Calculated properties

A chlorine atom occupying a sulfur lattice site (next to 2 Mo and 1 W) in a sheet of WMoS2Se2 (1 in 12) was studied in PBEsol (remark: doubtful), where its substitution energy equals 1.24 eV.

Within r2SCAN+SOC, a (110)-oriented surface of tetragonal In3Ga2Te5 (indium gallium telluride) (I4/mmm, tetragonal) (12.1 Å film) (remark: doubtful: the k-mesh, or the interpolation on it, may be too coarse) is found to have a N(E) within ~0.2 eV of EF of 0.372 states/eV per atom.

Within PET-OMat-S (machine-learned potential), a tantalum atom occupying a titanium lattice site in HfGa2-type TiAl2 (1 in 8) is found to have a substitution energy of 0.56 eV.

Within HSE06, a (100)-oriented surface of tetragonal BaGaSbF (P4/nmm, tetragonal) (9.6 Å film) is found to have a calculated Eg of 0.57 eV.

Within r²SCAN, a (010)-oriented surface of monoclinic InGa4AlSb6 (indium gallium aluminum antimonide) (Cm, monoclinic) (6.5 Å film) is found to have an electron affinity (EA) of 4.38 eV.

Within r2SCAN+rVV10, a bismuth atom occupying a tellurium lattice site in trigonal Sn2S3Te (P3m1, trigonal) (1 in 4) (remark: doubtful: it includes the strain energy of another functional's geometry) is found to have a substitution energy of 0.18 eV.

A (100)-oriented surface of monoclinic Fe-Ir compound FeIr2 (C2/m, monoclinic) (9.3 Å film) was studied in HSE06 (remark: not the ground state), where its calculated Eg equals 0.00 eV.

Within r²SCAN, a neutral palladium-on-magnesium antisite defect in tetragonal Mg-Pd-Ga compound Mg2PdGa8 (P4/mmm, tetragonal) (33-atom cell) is found to have a N(E) within ~0.4 eV of EF of 0.335 states/eV per atom.

tetragonal Ti-Ru-Pt-Al compound TiRuPtAl (P4mm, tetragonal) was studied in MS1, where its N(E) within ~0.2 eV of EF equals 0.395 states/eV per atom and its mean Fermi speed equals 3.947 10⁵ m/s.

Within r²SCAN, hexagonal Ti-W-Mo-Co compound TiWMo2Co12 (P-6m2, hexagonal) is found to have a N(E) within ~0.4 eV of EF of 0.851 states/eV per atom.

A neutral tantalum-on-arsenic antisite defect (next to 4 As, 4 Ta and 1 V) in tetragonal TaVSi2As2 (P4mm, tetragonal) (24-atom cell, from the pure elements) was studied in MACE-MPA-0 (machine-learned potential), where its E_form equals 2.63 eV.

Within PBEsol, a (10-10)-oriented surface of trigonal Cd6SSe5 (P31m, trigonal) (6.4 Å film) is found to have an electron affinity (EA) of 4.08 eV.

A (110)-oriented surface of tetragonal La-Y-Ag-Cu compound LaYAgCu (P4mm, tetragonal) (5.0 Å film) was studied in PBEsol, where its E_surf equals 0.98 J/m².

Within r²SCAN, an iridium atom occupying a tantalum lattice site in cubic KTaO3 (1 in 7) (remark: doubtful: two programs disagree under PBEsol) is found to have a substitution energy of 9.26 eV.

Within r²SCAN, tetragonal Ag2TlInS4 (silver thallium indium sulfide) (I-4, tetragonal) is found to have a Debye characteristic temperature from elastic data of 182.7 K.

A neutral Bi interstitial in BiSb5Se6Te3 (P1) (30-atom cell) was studied in rVV10, where its calculated energy of the lowest unoccupied state relative to the highest occupied state equals 0.000 eV.